When BaSrCa2Sb2O (space group I4mm) (-2.4% biaxial strain in the (001) plane) is calculated with SevenNet-0 (machine-learned potential), the lowest q = 0 optical phonon frequency ν_opt (minus sign if imaginary) is 50.43 cm-1.